According to DFT-HSE06, the point defect V_Se[0] in Mg2CdZnSe4 (space group I-42m) has a net moment change per monovacancy (ΔM_vac) of 0.00 Bohr magnetons.